Calculated properties

Compound & Symmetry & Case & Functional & Remark & Result \\
\hline
CdAlBiTe & R3m & electrons & r²SCAN with spin–orbit coupling & The undoped crystal's own electrons and holes change the coefficient by 10 μV/K or more up to 10¹⁸ per cm³ at 600 K and up to 10¹⁸ at 900 K, and the second set's often at heavier doping and lower temperature too. Those values hang on the gap, and on giving electrons and holes the same relaxation time. r2SCAN can close a real gap. HSE06 gives these bands a gap of 0.08 eV & peak relaxation-time-normalized power factor at 300 K 0.55 ×10¹⁰ W/(m K² s); peak relaxation-time-normalized power factor at 600 K 2.5 ×10¹⁰ W/(m K² s); peak relaxation-time-normalized power factor at 900 K 7.1 ×10¹⁰ W/(m K² s) \\
Ba$_{8}$SrB$_{6}$N$_{12}$ & Pm$\bar{3}$m & holes & r²SCAN with spin–orbit coupling & - & peak relaxation-time-normalized power factor at 300 K 21 ×10¹⁰ W/(m K² s); peak relaxation-time-normalized power factor at 600 K 49 ×10¹⁰ W/(m K² s); peak relaxation-time-normalized power factor at 900 K 60 ×10¹⁰ W/(m K² s) \\
SrSnGeO$_{5}$ & C2/c & n-type carriers & r²SCAN with spin–orbit coupling & - & peak relaxation-time-normalized power factor at 300 K 2.4 ×10¹⁰ W/(m K² s); peak relaxation-time-normalized power factor at 600 K 6.8 ×10¹⁰ W/(m K² s); peak relaxation-time-normalized power factor at 900 K 12 ×10¹⁰ W/(m K² s) \\
Sc$_{2}$Se$_{2}$S & C2/m & holes & HSE06 with spin–orbit coupling & - & peak relaxation-time-normalized power factor at 300 K 4.9 ×10¹⁰ W/(m K² s); peak relaxation-time-normalized power factor at 600 K 13 ×10¹⁰ W/(m K² s); peak relaxation-time-normalized power factor at 900 K 27 ×10¹⁰ W/(m K² s) \\
Cu$_{3}$PSe$_{4}$ & Pmn2$_{1}$ & n-type carriers & HSE06 with spin–orbit coupling & - & peak relaxation-time-normalized power factor at 300 K 8.8 ×10¹⁰ W/(m K² s); peak relaxation-time-normalized power factor at 600 K 26 ×10¹⁰ W/(m K² s); peak relaxation-time-normalized power factor at 900 K 42 ×10¹⁰ W/(m K² s) \\
Ca$_{2}$TiO$_{4}$ & Fddd & holes & r²SCAN with spin–orbit coupling & - & peak relaxation-time-normalized power factor at 300 K 17 ×10¹⁰ W/(m K² s); peak relaxation-time-normalized power factor at 600 K 22 ×10¹⁰ W/(m K² s); peak relaxation-time-normalized power factor at 900 K 23 ×10¹⁰ W/(m K² s) \\
HgZn$_{2}$Te$_{3}$ & Cc & n-type carriers & r²SCAN with spin–orbit coupling & - & peak relaxation-time-normalized power factor at 300 K 1.0 ×10¹⁰ W/(m K² s); peak relaxation-time-normalized power factor at 600 K 5.5 ×10¹⁰ W/(m K² s); peak relaxation-time-normalized power factor at 900 K 19 ×10¹⁰ W/(m K² s) \\
Cs2B12H12 & Fm-3 & holes & HSE06 with spin–orbit coupling & The holes are so heavy that they may hop rather than move in bands, which the calculation assumes & peak relaxation-time-normalized power factor at 300 K 2.5 ×10¹⁰ W/(m K² s); peak relaxation-time-normalized power factor at 600 K 2.7 ×10¹⁰ W/(m K² s); peak relaxation-time-normalized power factor at 900 K 4.1 ×10¹⁰ W/(m K² s) \\
CaMg3O4 & Cmmm & electrons & HSE06 with spin–orbit coupling & - & peak relaxation-time-normalized power factor at 300 K 2.5 ×10¹⁰ W/(m K² s); peak relaxation-time-normalized power factor at 600 K 6.9 ×10¹⁰ W/(m K² s); peak relaxation-time-normalized power factor at 900 K 12 ×10¹⁰ W/(m K² s) \\
pyrite-type FeSe$_{2}$ & - & n-type carriers & HSE06 with spin–orbit coupling & - & peak relaxation-time-normalized power factor at 300 K 2.6 ×10¹⁰ W/(m K² s); peak relaxation-time-normalized power factor at 600 K 7.2 ×10¹⁰ W/(m K² s); peak relaxation-time-normalized power factor at 900 K 13 ×10¹⁰ W/(m K² s) \\
CaBi$_{2}$SnO$_{6}$ & R3 & holes & HSE06 with spin–orbit coupling & The holes are so heavy that they may hop rather than move in bands, which the calculation assumes & peak relaxation-time-normalized power factor at 300 K 9.3 ×10¹⁰ W/(m K² s); peak relaxation-time-normalized power factor at 600 K 8.8 ×10¹⁰ W/(m K² s); peak relaxation-time-normalized power factor at 900 K 9.9 ×10¹⁰ W/(m K² s) \\
cubic Lu$_{2}$Ge$_{2}$O$_{7}$ & - & holes & r²SCAN with spin–orbit coupling & - & peak relaxation-time-normalized power factor at 300 K 31 ×10¹⁰ W/(m K² s); peak relaxation-time-normalized power factor at 600 K 49 ×10¹⁰ W/(m K² s); peak relaxation-time-normalized power factor at 900 K 51 ×10¹⁰ W/(m K² s) \\
Ca$_{4}$SbAsO & I4mm & holes & HSE06 with spin–orbit coupling & - & (S²σ/τ)_max at T = 300 K subject to abs(S) ≥ 100 μV/K 4.2 ×10¹⁰ W/(m K² s) \\
CaAl2SiO6 & Cc & holes & HSE06 with spin–orbit coupling & The holes are so heavy that they may hop rather than move in bands, which the calculation assumes & peak relaxation-time-normalized power factor at 300 K 9.3 ×10¹⁰ W/(m K² s); peak relaxation-time-normalized power factor at 600 K 11 ×10¹⁰ W/(m K² s); peak relaxation-time-normalized power factor at 900 K 11 ×10¹⁰ W/(m K² s) \\
ordered Ga$_{0.25}$Al$_{0.75}$N & Pmn2$_{1}$ & holes & r²SCAN with spin–orbit coupling & - & peak relaxation-time-normalized power factor at 300 K 12 ×10¹⁰ W/(m K² s); peak relaxation-time-normalized power factor at 600 K 35 ×10¹⁰ W/(m K² s); peak relaxation-time-normalized power factor at 900 K 58 ×10¹⁰ W/(m K² s) \\
TaS4 & C2/c & holes & HSE06 with spin–orbit coupling & - & peak relaxation-time-normalized power factor at 300 K 22 ×10¹⁰ W/(m K² s); peak relaxation-time-normalized power factor at 600 K 42 ×10¹⁰ W/(m K² s); peak relaxation-time-normalized power factor at 900 K 53 ×10¹⁰ W/(m K² s) \\
La5Pb3P & P63/mcm & electrons & HSE06 with spin–orbit coupling & - & (S²σ/τ)_max at T = 600 K subject to abs(S) ≥ 100 μV/K 13 ×10¹⁰ W/(m K² s) \\
Bi$_{5}$CuS$_{8}$ & C2 & holes & HSE06 with spin–orbit coupling & - & peak relaxation-time-normalized power factor at 300 K 9.4 ×10¹⁰ W/(m K² s); peak relaxation-time-normalized power factor at 600 K 21 ×10¹⁰ W/(m K² s); peak relaxation-time-normalized power factor at 900 K 30 ×10¹⁰ W/(m K² s) \\
Cu$_{2}$O$_{3}$ & Fdd2 & n-type carriers & r²SCAN with spin–orbit coupling & The undoped crystal's own electrons and holes change the coefficient by 10 μV/K or more up to 10¹⁸ per cm³ at 300 K, up to 10²⁰ at 600 K and up to 10²⁰ at 900 K, and the second set's often at heavier doping and lower temperature too. Those values hang on the gap, and on giving electrons and holes the same relaxation time. r2SCAN usually makes a gap too narrow. HSE06 gives these bands a gap of 1.52 eV & peak relaxation-time-normalized power factor at 300 K 15 ×10¹⁰ W/(m K² s); peak relaxation-time-normalized power factor at 600 K 32 ×10¹⁰ W/(m K² s); peak relaxation-time-normalized power factor at 900 K 45 ×10¹⁰ W/(m K² s) \\
SrBPO5 & P3121 & holes & HSE06 with spin–orbit coupling & - & peak relaxation-time-normalized power factor at 300 K 16 ×10¹⁰ W/(m K² s); peak relaxation-time-normalized power factor at 600 K 25 ×10¹⁰ W/(m K² s); peak relaxation-time-normalized power factor at 900 K 28 ×10¹⁰ W/(m K² s) \\
Ba2Cu2TeSF2 & P4mm & holes & r²SCAN with spin–orbit coupling & - & (S²σ/τ)_max at T = 300 K subject to abs(S) ≥ 100 μV/K 5.7 ×10¹⁰ W/(m K² s) \\
C$_{9}$H$_{9}$Br$_{2}$CuN$_{2}$ & C2/m & holes & r²SCAN with spin–orbit coupling & The undoped crystal's own electrons and holes change the coefficient by 10 μV/K or more up to 10¹⁹ per cm³ at 300 K, up to 10²¹ at 600 K and up to 10²¹ at 900 K, and the second set's often at heavier doping and lower temperature too. Those values, of which some even have their sign reversed, hang on the gap, and on giving electrons and holes the same relaxation time. r2SCAN usually makes a gap too narrow. HSE06 gives these bands a gap of 1.19 eV; The holes are so heavy that they may hop rather than move in bands, which the calculation assumes & peak relaxation-time-normalized power factor at 300 K 5.5 ×10¹⁰ W/(m K² s); peak relaxation-time-normalized power factor at 600 K 4.5 ×10¹⁰ W/(m K² s); peak relaxation-time-normalized power factor at 900 K 1.5 ×10¹⁰ W/(m K² s) \\
CsTa(PO4)2 & C2/m & electrons & HSE06 with spin–orbit coupling & - & peak relaxation-time-normalized power factor at 300 K 6.3 ×10¹⁰ W/(m K² s); peak relaxation-time-normalized power factor at 600 K 16 ×10¹⁰ W/(m K² s); peak relaxation-time-normalized power factor at 900 K 22 ×10¹⁰ W/(m K² s) \\
BaPd(SO$_{4}$)$_{2}$ & C2/m & n-type carriers & HSE06 with spin–orbit coupling & - & peak relaxation-time-normalized power factor at 300 K 20 ×10¹⁰ W/(m K² s); peak relaxation-time-normalized power factor at 600 K 27 ×10¹⁰ W/(m K² s); peak relaxation-time-normalized power factor at 900 K 31 ×10¹⁰ W/(m K² s) \\